Calculated properties

[PET-OMAD-S (machine-learned potential)] MgPb7SeS7 (Cm, monoclinic): bulk modulus K = 51 GPa
[PBEsol] PdAsO4 (I41md, tetragonal): bulk modulus K = 178 GPa
[SevenNet-0 (machine-learned potential)] Ta3MoRu10Co2 (I4/mmm): bulk modulus K = 261 GPa
[PBEsol] ScAuAg (P4/nmm, tetragonal): bulk modulus K = 118 GPa
[r²SCAN] BaSr3CaZn (I4/mmm): bulk modulus K = 15 GPa
[PBEsol] TiTaMo4 (Cmmm, orthorhombic): bulk modulus K = 237 GPa
[PET-OMAD-S (machine-learned potential)] In4AsPSb2 (I-4): bulk modulus K = 48 GPa
[MACE-MPA-0 (machine-learned potential)] Hf4MnRh3 (P4/mmm, tetragonal): bulk modulus K = 161 GPa